Crystal & Case & Theory & Remark & Base-10 logarithm of the per-site reverse rate constant in s⁻¹ at 300 °C and unit coverages \\
\hline
reaction CO* → C* + O* on Si-terminated tetragonal WSi2(112) precovered with 14.5 Si per nm² & 1.24 nm² cell & harmonic transition-state theory on optB88-vdW//rev-vdW-DF2 & the same calculation in rev-vdW-DF2 missed its lab check on clean surfaces' barriers; the surface itself rearranges; the layer rearranges into a lower form than its reference; an adsorbed state may be short-lived; the search may have missed a lower arrangement of the layer & -10.0 \\